At the r2SCAN level, an O atom (bonded to 3 In and 1 Zn; 2.67 Å from the defect) at an O vacancy (charge 0; the missing O was bonded to 2 In, 1 Ga and 1 Zn; nearest metals In at 2.1 Å, Zn at 2.2 Å, In at 2.3 Å, Ga at 2.4 Å and Zn at 3.3 Å) in amorphous InGaZnO4 (remark: such values missed their lab check; a learned potential made the glass) shows a quadrupole coupling C_Q of ¹⁷O of -1.53 MHz and a field-gradient asymmetry η of 0.47.
At the HSE06 on r2SCAN geometries level, an O atom (bonded to 1 In, 1 Ga and 1 Zn at 1.83 to 2.03 Å) in amorphous In-Ga-Zn-O (In:Ga:Zn = 1:1:2) (defect-free, quenched sample 6) (remark: such values missed their lab check; a learned potential made the glass) shows a quadrupole coupling C_Q of ¹⁷O of 5.43 MHz.